Calculations on a Zn(Al)-Zn(Al) pair in α-Al2O3 (most stable geometry for each charge state) with HSE06 hybrid DFT (remark: the supercell may bias an open shell's anisotropy; its two charges lie on unlike sites or axes; not checked against measurements) yield a (0/-1) charge transition level above the VBM at -1.5% hydrostatic volume change of 1.011 eV, a (0/-1) charge transition level above the VBM at +1.5% hydrostatic volume change of 1.020 eV, an ε(0/-1) − E_VBM at -2% biaxial (001) strain of 1.020 eV, an ε(0/-1) − E_VBM at +2% biaxial (001) strain of 0.832 eV, a defect level E(0/-1) − Ev in the most stable orientation, uniaxially stressed along [100] to -1% strain of 1.010 eV and a defect level E(0/-1) − Ev in the most stable orientation, uniaxially stressed along [100] to +1% strain of 0.966 eV.

With r2SCAN+rVV10, we obtain for the AbC BcA stacking configuration of parallel bilayer MgCl2 (sites labeled bottom to top, uppercase for anions and lowercase for cations) (remark: not checked against measurements) a stacking energy relative to AbC AbC of -0.26 meV per unit cell.

With r2SCAN+rVV10//rev-vdW-DF2, we obtain for AlH3(N(CH3)3) adsorbed on Al/Rh-terminated RhAl(110) precovered with 15.8 Al per nm² (cell cross-section 1.01 nm^2) (remark: the same calculation in rev-vdW-DF2 missed its lab check on clean surfaces; the surface itself rearranges; an adsorbed state may be short-lived; it may split as it lands) an adsorption energy relative to that on the clean surface (positive = destabilized) of 2.44 eV.

Calculations on an ordinary bond between two Si atoms near the boundary between SiO2 and Si0.5Ge0.5(001) epitaxially strained to Si (1.6 Å into the Si0.5Ge0.5 from interface 1, total charge 0, reaction: Si-Si + NH3 → Si-NH2 + H-Si) with r2SCAN meta-GGA (remark: one path at one site in one model; an end point may not be fully relaxed; the start differs between HSE06 and r2SCAN; not checked against measurements) yield an energy of the reaction-path starting point relative to the neutral site and NH3 at infinite separation of 0.33 eV.

Calculations on the sublimation 1/2 Ba2(C9H19N4)4(s) → BaC18H38N8(g) (C9H19N4 has SMILES CC(=CC(C)=NN(C)C)[N-]N(C)C) (1 formula unit per primitive cell of the P-1 molecular crystal) with r2SCAN+rVV10//rev-vdW-DF2 (remark: the same calculation in rev-vdW-DF2 missed its lab check on differences between like compounds) yield a sublimation energy excluding zero-point and thermal contributions of 207.1 kJ mol⁻¹ and a molar sublimation enthalpy Δ_subH_m(298 K) of 200.5 kJ mol⁻¹.

With r2SCAN+rVV10, we obtain for an isolated H atom on free-standing graphene containing a 21.8° tilt GB composed of five- and seven-membered rings (remark: not checked against measurements; roughly relaxed, and needn't be a minimum or a saddle) an energy relative to the isolated atom, pinned at the widest channel's narrowest point of 2.10 eV.

With DD-RSH-CAM, we obtain for Nb on Zn's site in zinc-blende ZnSe [F-43m] (remark: less sure for a partly filled d or f shell; a charge may not be stable) a (3+/2+) thermodynamic transition level above the valence band edge of 0.18 eV and a (3+/2+) thermodynamic transition level below the conduction band edge of 2.91 eV.

With rev-vdW-DF2, we obtain for a single Zn atom adsorbed on the pristine β-Si3N4(0001) surface (remark: the same calculation in r2SCAN+rVV10 missed its lab check on metal adatoms; the adatom is metastable, as it's lower once it enters or rearranges the surface; it lies within the top layers, so is no ordinary adatom; the surface is metastable, as it has a lower form) an atomic adsorption energy with respect to the isolated atom (negative means binding) of -1.400 eV.